nickel palladium silicide Ni3PdSi8 (Pm-3m)
functional: OFR2
DOS within ~0.4 eV of E_F: 0.279 states/eV per atom
energy of mixing ΔE_mix (reference states: NiSi2 and PdSi2, both in space group Fm-3m): 15.36 meV/atom